{"compound": "ordered Hf0.5Zr0.5O2", "space_group": "I41/a", "system": "(110) surface, film thickness 7.1 Å", "method": "PBE", "ionization potential [eV]": 5.9}
{"compound": "ordered Cd0.5Zn0.5S", "space_group": "P3m1", "system": "(11-20) surface, film thickness 7.9 Å", "method": "HSE03", "ionization potential [eV]": 6.7}
{"compound": "rutile-type O2Si", "system": "(001) surface, film thickness 4.0 Å", "experimental value": "O2Si (amorphous): ionisation energy 9.4 eV", "method": "PBE+D3(BJ)", "ionization potential [eV]": 6.9}
{"compound": "Mg2Pt3O8", "space_group": "R-3m", "system": "(0001) surface, 9.7 Å film", "method": "PBEsol", "ionization potential [eV]": 7.1}